Computed values

When C15H13Cl3N3NdO (space group P-1) is calculated with r2SCAN+rVV10, the formation energy per atom is -0.39 eV per atom.
When Mg2Ag7In2 (space group Imm2) is calculated with r²SCAN, the zz component of the In electric-field-gradient tensor in its principal axis system is 8.27 ×10²¹ V/m², the η of the EFG at In is 0.43, the magnitude of C_Q(In) is 154 MHz and the highest-frequency In NQR line is 25.3 MHz.